Computed values

At the RPBE//r2SCAN+rVV10 level, a neutral Ge atom on Si's site in Si(001)-(2×1)-Cl surface (2.36 nm² surface cell) (remark: r2SCAN+rVV10 missed its lab check) shows an E(layer 6) − E(layer 9) of 0.00 eV.